{"formula": "Fe grain-boundary diffusion in fcc Cu along the Σ5 (310)[001] symmetric tilt boundary", "xc": "PBEsol", "remark": "the same calculation in r2SCAN missed its lab check", "energy of substitutional Fe relative to the lowest-energy Fe configuration there [eV]": 0.00, "energy of the Fe_Cu–v_Cu pair above the most favourable Fe configuration there [eV]": 0.74, "ΔE of the Fe interstitial or interstitialcy vs. the most stable Fe configuration there [eV]": 0.32}